Simulation summary

ωB97M(2)//PBE0-D3(BJ) run on gas-phase reaction MoOBr3 → MoBr3 + O (remark: not checked against measurements) finished: molar enthalpy of reaction at 298 K = 619.0 kJ/mol
GGA-PBEsol run on perovskite-type BaSnO3, (001) film at +3% biaxial strain, space group Fmmm (remark: not checked against measurements; its symmetry isn't settled) finished: calculated bandgap = 0.8 eV
LDA run on bilayer of α-In2Se3-type In2S3 (fourfold side up) on α-In2Se3-type In2S3 (fourfold side down) midway between AbBcA BaCcB and AbBcA CbAaC stacking, stacking order: bottom → top, anions: uppercase, applied field: D/ε0 out of plane, positive direction: up, geometry: fixed (remark: not checked against measurements) finished: energy relative to AbBcA BaCcB stacking at -2 V/nm = 22.39 meV per unit cell, energy relative to AbBcA BaCcB stacking at -1 V/nm = 22.56 meV per unit cell, energy relative to AbBcA BaCcB stacking at -0.4 V/nm = 22.65 meV per unit cell, energy relative to AbBcA BaCcB stacking at 0 V/nm = 22.70 meV per unit cell, energy relative to AbBcA BaCcB stacking at 0.4 V/nm = 22.75 meV per unit cell, energy relative to AbBcA BaCcB stacking at 1 V/nm = 22.81 meV per unit cell
HSE06 on r2SCAN+rVV10 geometries run on tetragonal (P42/nmc) Hf0.5Zr0.5O2 with Cd on 6.25% of the cation sites and compensating vacancies on 3.12% of the O sites, stress-free, one quasi-random Hf15Zr15Cd2O62 cell (remark: not checked against measurements; the tetragonal cell is distorted, and is tetragonal only on average) finished: calculated bandgap (counting any defect levels) = 5.2 eV
GGA-PBEsol run on Cu at the coincidence interface of Mo(110) with Ta-terminated WC-type TaN(0001), one solute atom per 1.05 nm², matched at 15:14 surface cells, rotated by 0.4°, TaN strained by 1.4% and -0.7% (remark: the same calculation in r2SCAN missed its lab check; an idealized interface, with no sites tried inside the TaN) finished: Rice-Wang embrittlement energy per solute atom, signed negative for embrittlers and positive for cohesion enhancers, solute ending up on the TaN fracture surface = -0.70 eV
r²SCAN run on InGaZnO4 (R3m) with W on 11.1% of the Zn sites (1.4×10²¹ cm⁻³), crystal with Ga and Zn in separate layers, periodic array of neutral dopants, at the undoped r2SCAN lattice, a competing form, site symmetry m (remark: not checked against measurements) finished: energy relative to the preferred form with site symmetry m = 0.70 eV, average W nearest-neighbor distance = 2.003 Å, shortest bond length around W = 1.828 Å, d_max(W–NN) = 2.172 Å, off-centre displacement of tungsten = 0.24 Å
r2SCAN+rVV10 run on T-phase (P42/nmc) HfO2 (112) film with 7 layers of metal ions and vacuum on both sides, orientation given in the axes of a 3.6 × 3.6 × 5.2 Å cell, both faces clean (remark: not checked against measurements; the film left that phase as it relaxed, and what it became depends on the search) finished: average bond distance in metal layer 7 counting from the face with the higher vacuum energy = 2.063 Å
PBEsol on rescaled r2SCAN geometries (VASP) run on Si [Fd-3m, cubic], substitutional In on the Si site at the (111) extrinsic stacking fault, defect charge of -1 (remark: not checked against measurements) finished: E_seg at the site nearest the fault plane, negative for binding = -0.028 eV, segregation energy at the lowest-energy site near the fault (negative = bound) = -0.065 eV
RPBE on rescaled rev-vdW-DF2 geometries run on subsurface O interstitial at the Si-terminated C54 TiSi2(111) surface, axes a < b < c, the most weakly bound atom of an adsorbed layer of 10.3 O atoms/nm² (7 per cell), with the others left on the surface, most stable site up to 2.15 Å deep (remark: the same calculation in rev-vdW-DF2 missed its lab check on pure metals; the clean surface is partly reconstructed; metastable, as a structure with another adatom moved lies lower; reference state: metastable, as a structure with one of the layer's atoms under the surface lies lower) finished: ΔE vs. O(ads) = 0.82 eV
vdW-DF2 run on CH2F2 adsorbed on Ru(0001) precovered with 1 ML H in fcc hollows, molecular adsorption, coverage 0.99 nm⁻² (remark: not checked against measurements) finished: adsorption energy E_ads (negative = exothermic) = -0.20 eV
harmonic transition-state theory on rev-vdW-DF2 run on loss of one Br ligand from Al(CH3CH(CH2)CH3)Br2* to form Al(CH3CH(CH2)CH3)Br* and Br* on Al3Ta(110) with Al termination (remark: this method missed its lab check on barriers) finished: log₁₀ of the forward rate constant kf (s⁻¹) at 200 °C = 8.9, log₁₀ of the forward rate constant kf (s⁻¹) at 300 °C = 9.5, log₁₀ of the forward rate constant kf (s⁻¹) at 400 °C = 10.0, log10 of the reverse rate constant in s⁻¹ at 300 °C, per site at unit coverages = 11.9, log10 of the reaction probability per gas-surface collision at 300 °C = 0.0
B2GP-PLYP-D3(BJ)//ωB97X-D3(BJ) run on gaseous MoCp(allyl)(CO), name: (allyl)(carbonyl)(cyclopentadienyl)molybdenum (remark: a ground state's spin is unsure) finished: singlet–triplet electronic energy gap (ET − ES) = 0.29 eV